Within PBE, PtNiSi (P3m1) is found to have an a of 3.897 Å, a c-axis length of 6.272 Å, a D_calc of 11.35 g/cm³ and a mean NN distance of 2.342 Å. Within PBEsol, ZnBe3Se4 (#215) is found to have a cell volume per atom of 18.2 Å³ per atom. Within PET-OMat-S (machine-learned potential), GaAlB3N5 (R3m) (-0.75% biaxial strain in the (11-20) plane) is found to have an energy relative to the unstrained structure of 1.888 meV atom⁻¹ and a mean biaxial stress (tension positive) of -4.878 GPa. TaSi4Ge5 (I-4m2) was studied in GFN1-xTB (tight binding), where its DOS near E_F (about ±0.2 eV) equals 0.699 states/eV per atom, its polycrystalline shear modulus in the Voigt-Reuss-Hill approximation equals 16.37 GPa, its modulus of elasticity (Hill average) equals 45.91 GPa, its single-crystal elastic constant C11 equals 109.6 GPa, its single-crystal elastic constant C12 equals 47.95 GPa and its single-crystal elastic constant C13 equals 69.10 GPa. Within SevenNet-0+D3(BJ) (machine-learned potential), CdSnSiGeO7 (P1) (-1% biaxial strain in the (001) plane) is found to have an energy relative to the unstrained structure of 1.576 meV atom⁻¹ and a mean biaxial stress (tension positive) of -2.000 GPa. Within PBE0, GeSi5C6 (#156) (same cell size and shape as PbSi5C6) is found to have a computed smallest valence-to-conduction band gap at the same k-point of 4.840 eV. Within r2SCAN, WGeO4 (#52) ((010)-plane biaxial strain: -0.5%) is found to have a cell volume per atom of 13.1 Å³ per atom. Within r2SCAN, ZrHfCaBaO6 (#82) is found to have a cell volume per atom of 13.8 Å³ per atom.